Hf2LaKO6 in P4/mmm was studied in PBEsol (remark: without LO-TO splitting), where its ω_max(Γ) equals 785 1/cm.